Computed values

[r²SCAN] Ba2Y2Ge2O (space group I4/mmm): atomic volume = 27.6 Å³/atom
[PBEsol] Sr6AlGaO2 (space group P4/mmm), P4/mmm order with 67% unlike pairs: atomic volume = 26.4 Å³/atom
[PET-OMAD-S (machine-learned potential)] Hf6GaSi (space group P-6m2): lowest Γ-point phonon frequency excluding acoustic modes (imaginary reported as negative) = 64.60 cm^-1
[LDA (VWN)] 2H-copper(I) gallium oxide, +2% uniaxial strain along [0001], other dimensions held: calculated band gap = 0.82 eV [experiment: unstrained CuGaO2 (phase not stated): optical gap 3.6 eV (direct absorption edge, at F and L points)]